DFT results

CdGa₂SiAs₄ [I4̄2m] by DFT-LDA => volume 22.7 Å^3/atom
Sr₂MgSbAs [Cmc2₁] by WC => volume 31.0 Å^3/atom